DFT results

r²SCAN predicts that orthorhombic Y₃Ni (021) [No. 62] has a workfunction of 3.21 eV.